Simulation summary

With r²SCAN, we obtain for Ba2PtSi [P21/m] a per-atom electron population of the occupied Ba(5p) states of 6.0, a Ba 5p-band center vs. E_F (occupied states) of -14.15 eV, a per-atom electron population of the occupied Pt(5d) states of 9.3, a Pt 5d-band center vs. E_F (occupied states) of -3.22 eV, a per-atom electron population of the occupied Si(3p) states of 3.7 and a Si 3p-band center vs. E_F (occupied states) of -2.12 eV. Calculations on Ca₂IrPd₃Sn₄ [P4̄m2, no. 115] with r²SCAN yield a per-atom electron population of the occupied Ir(5d) states of 8.2, an Ir 5d-band center vs. E_F (occupied states) of -2.62 eV, a per-atom electron population of the occupied Pd(4d) states of 9.4, a Pd 4d-band center vs. E_F (occupied states) of -3.49 eV, a per-atom electron population of the occupied Sn(5s) states of 1.5 and a Sn 5s-band center vs. E_F (occupied states) of -7.80 eV. Calculations on Mg(VO)₂(PO₄)₂ [P2₁/c, no. 14] with r²SCAN+U yield a per-atom electron population of the occupied V(3d) states of 3.0, a barycentre of the filled part of the V 3d band referenced to the valence band edge E_v of -3.46 eV, a per-atom electron population of the occupied P(3p) states of 1.0, a barycentre of the filled part of the P 3p band referenced to the valence band edge E_v of -6.33 eV, a per-atom electron population of the occupied O(2p) states of 5.0 and a barycentre of the filled part of the O 2p band referenced to the valence band edge E_v of -4.00 eV. With r²SCAN+U, we obtain for Sr₂La₂CuMnO₈ [C2/m, no. 12] a per-atom electron population of the occupied La(5d) states of 1.2, a barycentre of the filled part of the La 5d band referenced to the valence band edge E_v of -2.88 eV, a per-atom electron population of the occupied La(4f) states of 0.2, a barycentre of the filled part of the La 4f band referenced to the valence band edge E_v of -2.02 eV, a per-atom electron population of the occupied Cu(3d) states of 9.2 and a barycentre of the filled part of the Cu 3d band referenced to the valence band edge E_v of -3.68 eV. With r²SCAN, we obtain for Cr₃MnIr₁₂ [P4/mmm, no. 123] a per-atom electron population of the occupied Cr(3d) states of 5.0, a Cr 3d-band center vs. E_F (occupied states) of -2.50 eV, a per-atom electron population of the occupied Mn(3d) states of 5.6, a Mn 3d-band center vs. E_F (occupied states) of -3.07 eV, a per-atom electron population of the occupied Ir(5d) states of 7.8 and an Ir 5d-band center vs. E_F (occupied states) of -3.72 eV. Calculations on Li2AgUSe4 [P2/m] with r²SCAN yield a per-atom electron population of the occupied Ag(4d) states of 9.8, an Ag 4d-band center vs. E_F (occupied states) of -3.69 eV, a per-atom electron population of the occupied U(6d) states of 2.5, a per-atom electron population of the occupied U(5f) states of 2.9, a U 5f-band center vs. E_F (occupied states) of -0.96 eV and a per-atom electron population of the occupied Se(4p) states of 4.7. With r²SCAN+rVV10, we obtain for TlBaLaBr₆ [P3̄1c, no. 163] a per-atom electron population of the occupied Tl(6s) states of 2.0, a barycentre of the filled part of the Tl 6s band referenced to the valence band edge E_v of -3.27 eV, a per-atom electron population of the occupied Tl(6p) states of 0.8, a per-atom electron population of the occupied Ba(5p) states of 6.0, a barycentre of the filled part of the Ba 5p band referenced to the valence band edge E_v of -11.61 eV and a per-atom electron population of the occupied La(5d) states of 1.6. Calculations on PdPt₁₄Sb [Cmmm, no. 65] with r²SCAN yield a per-atom electron population of the occupied Sb(5p) states of 3.1 and a Sb 5p-band center vs. E_F (occupied states) of -5.56 eV. Calculations on CaPdSi₂ [Cmcm, no. 63] with r²SCAN yield a per-atom electron population of the occupied Pd(4d) states of 9.3, a Pd 4d-band center vs. E_F (occupied states) of -4.26 eV, a per-atom electron population of the occupied Si(3p) states of 3.1 and a Si 3p-band center vs. E_F (occupied states) of -3.35 eV. With r²SCAN, we obtain for CaPtAuGe₂ [P4/nmm, no. 129] a per-atom electron population of the occupied Pt(5d) states of 9.0, a Pt 5d-band center vs. E_F (occupied states) of -4.16 eV, a per-atom electron population of the occupied Au(5d) states of 9.6, an Au 5d-band center vs. E_F (occupied states) of -5.04 eV, a per-atom electron population of the occupied Ge(4s) states of 1.6 and a Ge 4s-band center vs. E_F (occupied states) of -9.00 eV. With r²SCAN, we obtain for CaNiRuGe2 [I-4m2] a per-atom electron population of the occupied Ge(4p) states of 3.1 and a Ge 4p-band center vs. E_F (occupied states) of -3.52 eV. Calculations on MnIr₃ [I4/mmm, no. 139] with r²SCAN yield a per-atom electron population of the occupied Mn(3d) states of 5.6, a Mn 3d-band center vs. E_F (occupied states) of -3.03 eV, a per-atom electron population of the occupied Ir(5d) states of 7.9 and an Ir 5d-band center vs. E_F (occupied states) of -3.68 eV. With r²SCAN, we obtain for Ti₅MoZn₂ [I4/mmm, no. 139] a per-atom electron population of the occupied Ti(3d) states of 3.0, a Ti 3d-band center vs. E_F (occupied states) of -1.33 eV, a per-atom electron population of the occupied Mo(4d) states of 5.6, a Mo 4d-band center vs. E_F (occupied states) of -1.70 eV, a per-atom electron population of the occupied Zn(3d) states of 9.9 and a Zn 3d-band center vs. E_F (occupied states) of -7.14 eV. With r²SCAN, we obtain for La₄NiRh₃ [Pmm2, no. 25] a per-atom electron population of the occupied La(5d) states of 2.2, a La 5d-band center vs. E_F (occupied states) of -2.19 eV, a per-atom electron population of the occupied La(4f) states of 0.2, a La 4f-band center vs. E_F (occupied states) of -1.80 eV, a per-atom electron population of the occupied Ni(3d) states of 8.9 and a Ni 3d-band center vs. E_F (occupied states) of -1.65 eV. With r²SCAN, we obtain for Ti₂Mn₂RhIrGa₂ [P4̄m2, no. 115] a per-atom electron population of the occupied Ir(5d) states of 8.0, a barycentre of the filled part of the Ir 5d band referenced to the valence band edge E_v of -3.46 eV, a per-atom electron population of the occupied Ga(4s) states of 1.2, a barycentre of the filled part of the Ga 4s band referenced to the valence band edge E_v of -7.70 eV, a per-atom electron population of the occupied Ga(4p) states of 2.8 and a barycentre of the filled part of the Ga 4p band referenced to the valence band edge E_v of -3.62 eV. Calculations on V₆PdSn [Pm3̄, no. 200] with r²SCAN yield a per-atom electron population of the occupied V(3d) states of 4.0, a V 3d-band center vs. E_F (occupied states) of -1.52 eV, a per-atom electron population of the occupied Pd(4d) states of 9.1, a Pd 4d-band center vs. E_F (occupied states) of -4.08 eV, a per-atom electron population of the occupied Sn(5s) states of 1.3 and a Sn 5s-band center vs. E_F (occupied states) of -8.80 eV.